| crystal | space group | system | theory | remark | result |
|---|---|---|---|---|---|
| Cr2Ru | Fd-3m | at 1.5 GPa | GAM | - | density of states within about 0.2 eV of the Fermi level 0.834 states/eV per atom |
| Sr2FeCrSe6 | Fm-3m | at 4 GPa | LAK | - | density of states within about 0.2 eV of the Fermi level 0.520 states/eV per atom; spin polarisation near the Fermi level 30.26 %; largest spin moment on one atom 3.333 μB |
| TiPtGe | P2_1/m | on the lattice of VPtGe | DFT-PBEsol | - | density of states within about 0.2 eV of the Fermi level 0.593 states/eV per atom; shear modulus (Hill average) 77.69 GPa; Young's modulus (Hill average) 209.6 GPa; Poisson's ratio (Hill average) 0.349; longitudinal speed of sound in a polycrystal 5.225 km/s; transverse speed of sound in a polycrystal 2.517 km/s |
| Ti4NbCo5 | P4/mmm | at 12 GPa | DFT-r2SCAN | doubtful | density of states within about 0.2 eV of the Fermi level 0.717 states/eV per atom; largest spin moment on one atom 1.159 μB |
| Pb3SnO | Pm-3m | - | DFT-r2SCAN | - | density of states within about 0.2 eV of the Fermi level 0.197 states/eV per atom |
| Ba2IrScO6 | Fm-3m | - | DFT (LDA) | - | density of states within about 0.2 eV of the Fermi level 0.687 states/eV per atom |
| CaCdGa3 | I-4m2 | - | DFT-HSE06 | - | density of states within about 0.2 eV of the Fermi level 0.173 states/eV per atom |
| NbTiMoSe6 | P3m1 | - | DFT-HSE06 | - | density of states within about 0.2 eV of the Fermi level 0.154 states/eV per atom; spin polarisation near the Fermi level -29.28 % |
| Pt5GaAs | P4/mmm | - | WC | - | density of states within about 0.2 eV of the Fermi level 0.166 states/eV per atom |
| Zr4Li | C2/m | - | DFT-PBEsol | - | density of states within about 0.2 eV of the Fermi level 1.048 states/eV per atom |
| CdSnS2 | Amm2 | - | r²SCAN+rVV10 | - | density of states within about 0.2 eV of the Fermi level 0.147 states/eV per atom; mean Fermi velocity 4.135 10⁵ m/s |
| LaAg2Ga2 | I4/mmm | - | DFT-PBEsol | - | density of states within about 0.2 eV of the Fermi level 0.557 states/eV per atom |
| Li3LuBi2 | P-3m1 | - | DFT (LDA) | - | density of states within about 0.2 eV of the Fermi level 0.100 states/eV per atom |
| MnVO4 | Cmmm | - | BLYP | doubtful | density of states within about 0.2 eV of the Fermi level 0.532 states/eV per atom; spin polarisation near the Fermi level 2.97 %; largest spin moment on one atom 2.713 μB |
| Cu3Ag | Pmmn | on the lattice of Cu3In | DFT-HSE06 | - | density of states within about 0.2 eV of the Fermi level 0.246 states/eV per atom |
| RhNi3Cu4 | I4/mmm | at 10 GPa | DFT-PBEsol | - | density of states within about 0.2 eV of the Fermi level 1.430 states/eV per atom; spin polarisation near the Fermi level -35.12 %; largest spin moment on one atom 0.374 μB |
| TiAg4Cu5 | P3m1 | - | MS-PBEl | - | density of states within about 0.2 eV of the Fermi level 0.415 states/eV per atom |
| PtRh3Al4 | Im-3m | on the lattice of PtNi3Al4 | HISS | - | density of states within about 0.2 eV of the Fermi level 0.327 states/eV per atom; elastic constant C11 227.8 GPa; elastic constant C12 331.7 GPa; elastic constant C44 149.3 GPa |
| A15 Ta3Au | Pm-3n | +2.4% uniaxial strain along [110], other dimensions held | TASK | - | density of states within about 0.2 eV of the Fermi level 1.180 states/eV per atom |
| NiIr2Cu5 | Pmmm | on the lattice of NiAg2Cu5 | DFT (LDA) | - | density of states within about 0.2 eV of the Fermi level 1.070 states/eV per atom |
| NbVPt6 | P4/mmm | - | r²SCAN+SOC | - | density of states within about 0.2 eV of the Fermi level 0.578 states/eV per atom; largest spin moment on one atom 1.965 μB; largest orbital moment on one atom, in size 0.041 μB |
| TaNbReS6 | Cm | - | DFT (LDA) | - | density of states within about 0.2 eV of the Fermi level 0.318 states/eV per atom |
| GeSiCSn | Pmm2 | - | optB88-vdW | - | density of states within about 0.2 eV of the Fermi level 0.158 states/eV per atom |
| BaMnAs | P4/nmm | - | DFT (LDA) | - | density of states within about 0.2 eV of the Fermi level 0.705 states/eV per atom; spin polarisation near the Fermi level -30.77 %; largest spin moment on one atom 1.810 μB |